{"compound": "Ta2AgLaO7", "space_group": "I-4m2", "system": "uniaxial strain ∥ [110]: +2%", "method": "DFT (PBEsol)", "calculated smallest direct gap [eV]": 1.331}